Task: estimate the DFT (r2SCAN) result for Ag1 Au2 I1 Se3 Te1 (space group Cm) (uniaxial strain ∥ [001]: +1.5%).
Answer: theoretical E_g 0.9 eV